DFT results

Compound	System	Method	Remark	Result
wurtzite AlN co-doped with Ca (16.7% of cation sites) and Ge (16.7% of cation sites)	zero pressure, one Al$_{32}$Ca$_{8}$Ge$_{8}$N$_{48}$ SQS	DFT-LDA	-	ε$_{11}$^S (static, ⊥ c) 9.57; static dielectric constant along c at fixed strain 10.88
reaction Ru(dmbd)* → Ru(CH3C(CH2)C(CH2)CH2)* + H* on Ru(10-15)	dmbd: 2,3-dimethylbutadiene	rev-vdW-DF2	the barrier may be too low, as DFT didn't follow the whole path	C–H distance in the transition state, breaking bond 1.57 Å; imaginary frequency of the transition state (magnitude, rigid slab) 913 cm-1; net charge on the adsorbate at the saddle point (Bader partitioning) -0.30 e; change in forward activation energy on including zero-point energy -0.14 eV
gas-phase electron-impact dissociative ionization e + FSO$_{3}$H → HOSFO⁺ + O + 2e	parent molecule: fluorosulfonic acid	PBE0-D3(BJ)//ωB97X-D3(BJ)	not checked against measurements	thermodynamic threshold energy at 0 K 15.38 eV
Co_5 cluster on the clean GaN(10$\bar{1}$0) surface	most stable cluster geometry obtained, surface reaction not included	r²SCAN+rVV10	this method missed its lab check; its magnetic state differs between methods; the reference is hcp Co, though this method puts fcc lower	E/atom above the bulk metal 1.36 eV